Calculations on monoclinic TaW4 (space group C2/m) with EAM (force field) yield a bulk modulus K of 284 GPa. With HSE06, we obtain for Sn2SSe3 (space group P3m1) a theoretical E_g^dir of 1.464 eV. With PBEsol, we obtain for orthorhombic AlB2N2P (space group Imm2) (-2.4% biaxial strain in the (001) plane) a cell parameter a of 2.497 Å, a lattice constant b of 4.117 Å, a c lattice constant of 14.65 Å, a density of 2.372 g/cc, a ⟨d_NN⟩ of 1.587 Å and a shortest center-to-vertex distance in the Al coordination polyhedron of 1.858 Å. With PBE, we obtain for tetragonal MnFe4Pd2Ni3 (space group P4mm) (+1.5% uniaxial strain along [100]) a c lattice constant of 17.77 Å, a density of 8.762 g/cc, a ⟨d_NN⟩ of 2.560 Å, a shortest center-to-vertex distance in the Fe coordination polyhedron of 2.509 Å, a longest Fe–X distance (X = first-shell neighbor) of 2.690 Å and a mean lateral strain ε_lat of -0.427 %. Calculations on trigonal ZrSiGe2 (space group P3m1) with PET-OMat-S (machine-learned potential) yield a formation enthalpy of -0.1 eV/atom. Calculations on tetragonal Li2GdCu9 (space group P4/mbm) with PBE+U yield a highest spin magnetic moment among all atomic sites of 6.940 μ_B. Calculations on orthorhombic In2AlN3 (space group Imm2) with LAK yield an electron band mass of 0.16 m0. With AM05, we obtain for vacancy-ordered double perovskite rubidium hexachlorostannate (space group Fm-3m) (+1.5% uniaxial strain along [110]) (remark: doubtful) a hole effective mass (harmonic mean over directions) of 1.675 m0.